{"formula": "Bi8Ge6O23(O2)", "sg": "P1, triclinic", "xc": "HSEsol", "theoretical bandgap [eV]": 4.61}
{"formula": "AgTe5", "sg": "Cmcm, orthorhombic", "xc": "r²SCAN+D4", "theoretical bandgap [eV]": 0.00}
{"formula": "alpha-Ga2O3", "sg": "R-3c, rhombohedral", "xc": "HSE", "theoretical bandgap [eV]": 4.63, "observed": "band gap = 5.1 eV (α, corundum)"}
{"formula": "Ni2Cu2Zn3", "sg": "I4/mmm, tetragonal", "xc": "r²SCAN", "theoretical bandgap [eV]": 0.00}
{"formula": "RbF·H2O", "sg": "Cm, monoclinic", "xc": "HSE", "theoretical bandgap [eV]": 7.36}
{"formula": "AgZnF7", "sg": "Imma, orthorhombic", "xc": "HSE", "theoretical bandgap [eV]": 1.47}
{"formula": "Ti2NbAu2B4", "sg": "P-3, trigonal", "xc": "r²SCAN", "theoretical bandgap [eV]": 0.00}
{"formula": "CsZn2ScS4", "sg": "P-3m1, trigonal", "xc": "HSE", "theoretical bandgap [eV]": 2.86}
{"formula": "TiTaSb3S4", "sg": "P1, triclinic", "xc": "r²SCAN+D4", "theoretical bandgap [eV]": 0.00}
{"formula": "CaSc2O4", "sg": "Pnma", "xc": "HSE", "theoretical bandgap [eV]": 5.22}
{"formula": "Hf7Nb2N9", "sg": "Fm-3m, cubic", "xc": "GGA-PBEsol", "theoretical bandgap [eV]": 0.00}
{"formula": "ThCoC", "sg": "P4_2/mmc, tetragonal", "xc": "r²SCAN", "theoretical bandgap [eV]": 0.00}